Computed values

Compound	Functional	Ideal work of separation (W_sep) [J m-2]	Shortest interatomic distance across the interface [angstrom]	Interface dipole Δ [eV]
orthorhombic MoO3(100) grown on orthorhombic CaCl2(110)	r2SCAN+rVV10	0.30	2.45	-0.57